[r2SCAN] Gd1 O7 Sb1 Sc1 Y1 (Imma, #74), at 300 K: phonon thermal conductivity (κph) = 2.3 W/(m·K), isotopically pure lattice thermal conductivity = 2.3 W/(m·K), κph with boundary scattering for 100 nm grains = 1.9 W/(m·K), thermal diffusivity of the lattice = 0.91 mm²/s, constant-volume heat capacity = 2.52 MJ/(m³ K), heat-capacity-weighted phonon–phonon linewidth in per cent of frequency = 4.9
[r2SCAN] Ge1 La1 O6 Sb1 (P312, #149), at 300 K: lattice thermal conductivity along the a axis = 10 W/(m·K), κ_lat (b axis) = 10 W/(m·K), κ_lat (c axis) = 7.6 W/(m·K)
[r2SCAN+U] Mn1 O24 P6 Ti4 (R-3, #148), at 300 K: phonon thermal conductivity (κph) = 1.8 W/(m·K), isotopically pure lattice thermal conductivity = 1.8 W/(m·K), κph with boundary scattering for 100 nm grains = 1.7 W/(m·K), thermal diffusivity of the lattice = 0.87 mm²/s, constant-volume heat capacity = 2.10 MJ/(m³ K), heat-capacity-weighted phonon–phonon linewidth in per cent of frequency = 3.8
[r2SCAN] Fe1 S4 Zr2 (Cm, #8), at 600 K: lattice thermal conductivity along the a axis = 4.2 W/(m·K), κ_lat (b axis) = 6.8 W/(m·K), κ_lat (c axis) = 5.3 W/(m·K)
[r2SCAN] Hf5 K4 O12 (P-3m1, #164), at 600 K: phonon thermal conductivity (κph) = 2.2 W/(m·K), isotopically pure lattice thermal conductivity = 2.2 W/(m·K), κph with boundary scattering for 100 nm grains = 2.0 W/(m·K), thermal diffusivity of the lattice = 0.82 mm²/s, constant-volume heat capacity = 2.72 MJ/(m³ K), heat-capacity-weighted phonon–phonon linewidth in per cent of frequency = 6.4
[r2SCAN] Gd4 Hf3 O12 (P-1, #2), at 300 K: phonon thermal conductivity (κph) = 6.8 W/(m·K), isotopically pure lattice thermal conductivity = 6.8 W/(m·K), κph with boundary scattering for 100 nm grains = 4.1 W/(m·K), thermal diffusivity of the lattice = 2.8 mm²/s, constant-volume heat capacity = 2.44 MJ/(m³ K), heat-capacity-weighted phonon–phonon linewidth in per cent of frequency = 1.9
[r2SCAN+U] Ca3CoScO6 (R-3c), at 600 K: phonon thermal conductivity (κph) = 4.6 W/(m·K), isotopically pure lattice thermal conductivity = 4.6 W/(m·K), κph with boundary scattering for 100 nm grains = 4.1 W/(m·K), thermal diffusivity of the lattice = 1.4 mm²/s, constant-volume heat capacity = 3.35 MJ/(m³ K), heat-capacity-weighted phonon–phonon linewidth in per cent of frequency = 3.4
[r2SCAN+rVV10] Ga2Te3 (I41md), at 300 K: phonon thermal conductivity (κph) = 1.3 W/(m·K), isotopically pure lattice thermal conductivity = 1.3 W/(m·K), κph with boundary scattering for 100 nm grains = 0.88 W/(m·K), thermal diffusivity of the lattice = 1.2 mm²/s, constant-volume heat capacity = 1.15 MJ/(m³ K), heat-capacity-weighted phonon–phonon linewidth in per cent of frequency = 2.2 [measured: Ga2Te3 (F-43m): thermal conductivity = 0.5 W/(m K) (lowest value, nearly temperature independent)]